DFT results

We ran r2SCAN-D4//ωB97X-D3(BJ) on gaseous IrBr3⁻ (doublet, anion of: iridium tribromide) (remark: a ground state's spin is unsure) and found that its electronic energy of the quartet relative to the doublet is 0.02 eV.
We ran PBE0-D3(BJ)//ωB97X-D3(BJ) on gaseous Ir(NMe2)⁺ (doublet, cation of: (dimethylamido)iridium) (remark: a ground state's spin is unsure) and found that its electronic energy of the quartet relative to the doublet is 0.04 eV.
We ran B2GP-PLYP-D3(BJ)//ωB97X-D3(BJ) on gaseous IrCl2Br2 (name: dibromodichloroiridium) (remark: a ground state's spin is unsure) and found that its electronic energy of the quartet relative to the doublet is 0.05 eV.
We ran PBE0-D3(BJ)//ωB97X-D3(BJ) on gaseous RuI4⁺ (doublet, cation of: ruthenium tetraiodide) and found that its electronic energy of the quartet relative to the doublet is 0.23 eV.